Calculated properties

According to harmonic transition-state theory on RPBE//rev-vdW-DF2, the loss of one H atom from adsorbed C2H5 to the Al/Ir-terminated IrAl(110) surface, leaving CH3CH* and H* has a log10 k_fwd (s⁻¹) at 200 °C of 8.1, a log10 k_fwd (s⁻¹) at 300 °C of 8.9, a log10 k_fwd (s⁻¹) at 400 °C of 9.5 and a log10 kb (s⁻¹ per site, unit coverages) at 300 °C of 8.0.